First-principles data

Ca3LaPt4 in P4/mmm
functional: r2SCAN meta-GGA
real part ε1 of the complex permittivity for 633 nm light: -10
optical dielectric constant (imaginary part, 633 nm): 19

MgZn6Ga in No. 25
functional: r2SCAN meta-GGA
real part ε1 of the complex permittivity for 633 nm light: -29
optical dielectric constant (imaginary part, 633 nm): 32

ordered SrMg1.5Cd0.5 in No. 166
functional: r2SCAN meta-GGA
real part ε1 of the complex permittivity for 633 nm light: -14
optical dielectric constant (imaginary part, 633 nm): 6.4

SrMgPd5P2 in P4/mmm
functional: r2SCAN meta-GGA
real part ε1 of the complex permittivity for 633 nm light: -8.6
optical dielectric constant (imaginary part, 633 nm): 21

BaPt3P in No. 129
functional: r2SCAN meta-GGA
real part ε1 of the complex permittivity for 633 nm light: 2.1
optical dielectric constant (imaginary part, 633 nm): 22

Mg14AgIn in No. 123
functional: r2SCAN meta-GGA
real part ε1 of the complex permittivity for 633 nm light: -31
optical dielectric constant (imaginary part, 633 nm): 10

CaHf4N5 in No. 166
functional: r2SCAN meta-GGA
real part ε1 of the complex permittivity for 633 nm light: -10
optical dielectric constant (imaginary part, 633 nm): 1.8

La2RuZn16 in No. 160
functional: r2SCAN meta-GGA
real part ε1 of the complex permittivity for 633 nm light: -8.9
optical dielectric constant (imaginary part, 633 nm): 25

BaPtZn4 in No. 51
functional: r2SCAN meta-GGA
real part ε1 of the complex permittivity for 633 nm light: -8.4
optical dielectric constant (imaginary part, 633 nm): 11

MnRh2Ga3 in No. 123
functional: r2SCAN meta-GGA
real part ε1 of the complex permittivity for 633 nm light: -1.3
optical dielectric constant (imaginary part, 633 nm): 16

TiPdZn6 in No. 123
functional: r2SCAN meta-GGA
real part ε1 of the complex permittivity for 633 nm light: 2.8
optical dielectric constant (imaginary part, 633 nm): 23

TiTaNb2 in No. 123
functional: r2SCAN meta-GGA
real part ε1 of the complex permittivity for 633 nm light: -4.3
optical dielectric constant (imaginary part, 633 nm): 13

Li4Tl3Sn in No. 139
functional: r2SCAN meta-GGA
real part ε1 of the complex permittivity for 633 nm light: -26
optical dielectric constant (imaginary part, 633 nm): 6.6

Sc4RhZn2Al in No. 166
functional: r2SCAN meta-GGA
real part ε1 of the complex permittivity for 633 nm light: -1.3
optical dielectric constant (imaginary part, 633 nm): 17

LaPdAl2 in No. 63
functional: r2SCAN meta-GGA
real part ε1 of the complex permittivity for 633 nm light: -5.0
optical dielectric constant (imaginary part, 633 nm): 13

TiCoPdSn in No. 216
functional: r2SCAN meta-GGA
real part ε1 of the complex permittivity for 633 nm light: 5.6
optical dielectric constant (imaginary part, 633 nm): 16